Computed values

## Y2RuZn (P4/mmm)
hybrid DFT (HSE06) results
energy of formation: -0.47 eV per atom

## BiLi$_{2}$Cs (Pmmn)
PBEsol+SOC results
energy of formation: -0.51 eV per atom